| Formula | Space group | System | Functional | Remark | Result |
|---|---|---|---|---|---|
| Ni5Al2Ge | Cmmm | - | DFT-r2SCAN | - | net magnetization 0.00 Bohr magnetons per atom |
| Cd6MnO8 | Fm-3m | - | DFT-r2SCAN | with a line 98% as strong at 355 cm⁻¹ | strongest IR peak position 227 1/cm |
| Ga4As3P | P-43m | - | r2SCAN+rVV10 | - | density 5.08 g/cm³; formation energy ΔE_cp relative to the most competing phases 6 meV/atom; E_coh per atom 3.56 eV atom⁻¹ |
| ZrNb2H6 | Immm | (001) facet | r2SCAN+rVV10 | - | surface energy per unit area 1.94 J/m² |
| Ta2W | I4/mmm | no spin | DFT-r2SCAN | - | B_0 236 GPa |
| L12 TiPt3 | - | - | DFT-r2SCAN | - | ΔH_f -0.92 eV atom⁻¹ |
| IrGa2 | Fm-3m | - | r2SCAN+rVV10 | - | B_0 158 GPa |
| CuHg2AlSe4 | I-42m | (101) facet | r2SCAN+rVV10 | - | surface energy per unit area 0.40 J/m² |